Calculated properties

formula, symmetry, method, result
Cs-Na-Au compound CsNaAu, "I4/mmm, tetragonal", r²SCAN, reflectance (450 nm) 26 %; reflectance (550 nm) 8 %; reflectance (633 nm) 52 %; reflectance (650 nm) 58 %
calcium palladium tin phosphide (CaPd4SnP2), "P4/mmm, tetragonal", HSE06, computed band gap 0.00 eV
Mn3Fe5, Cmmm, r²SCAN, elastic constant (C44) 101 GPa; elastic constant (C55) 126 GPa; elastic constant (C66) 29.7 GPa
barium tritelluride, "Pmm2, orthorhombic", r²SCAN+rVV10, formation energy -1.02 eV/atom
BaLuAgSe2S, Cmcm, r²SCAN+rVV10, mean Bader charge (Ag) 0.18 e; mean Bader charge (Ba) 1.47 e; mean Bader charge (Lu) 1.94 e; mean Bader charge (Se) -1.20 e; mean Bader charge (S) -1.20 e
SrNi2SnSb, P4/nmm, r²SCAN, absorption of a small sphere in water (400 to 700 nm) 26 μm²/μm³; absorption of a small sphere in water (700 to 1350 nm) 7.8 μm²/μm³
Ni2ScGeO6, "P1, triclinic", r²SCAN+U, largest spin moment within a sphere 1.63 μB
Ag-Sn compound Ag2Sn, "C2/m, monoclinic", r²SCAN, nearest neighbours (Ag–Sn) 2.92 Å; nearest neighbours (Ag–Ag) 2.95 Å
strontium nickel scandium oxide (Sr3NiScO6), "C2/c, monoclinic", r²SCAN+U, net magnetic moment 0.09 μB/atom
barium bismuth molybdenum oxide (BaBi2Mo4O16), "C2/c, monoclinic", r²SCAN shifted to the HSE06 gap, onset of direct absorption at 1 per μm 4.06 eV; computed onset above band gap 0.01 eV; onset of direct absorption at 10 per μm 4.09 eV; direct absorption at 589 nm 0.00 per μm; efficiency of an ideal solar cell 0.5 μm thick by direct absorption 0.0 %
CeFe3(BO3)4, R32, r²SCAN+U, "electrons per atom (filled shells, B 2p) 1.0; band centre from the valence band top (filled shells, B 2p) -6.62 eV; electrons per atom (filled shells, O 2p) 5.0; band centre from the valence band top (filled shells, O 2p) -5.02 eV"
thallium protactinium fluoride (Tl3PaF8), "Pm-3m, cubic", HSE06, computed band gap 4.42 eV